Computed values

## Mo(CH3C(CH2)(CH3)N)((CH3)3CN) adsorbed on Mo(110)
rev-vdW-DF2 results
remark: a ligand is bound by another atom than usual
d(Mo–N) in the adsorbate: 2.09 angstrom
longest carbon-nitrogen bond length in the adsorbate: 1.51 angstrom
d(Mo–C) in the adsorbate: 2.51 angstrom
longest molybdenum-hydrogen bond length in the adsorbate: 2.15 angstrom